Simulation summary

Q: What does r²SCAN give for fcc Cu Σ7 (321)[$\bar{1}$11] symmetrical tilt boundary containing S (Cu substitutional site, 1.1 Å off the boundary plane, 1 solute/0.96 nm²) (remark: this method missed its lab check)?
A: The solute segregation energy, referenced to a substitutional site in bulk Cu (negative values favour segregation) is -0.74 eV.